Formula	Space group	System	Theory	Result
YInSe3	P21/m	-	r2SCAN	shortest interatomic contact 2.532 Å
Zn2CdSe3	No. 11	two-dimensional structure, 1 monolayer	r2SCAN+D4	cleavage energy E_cl 0.29 J/m²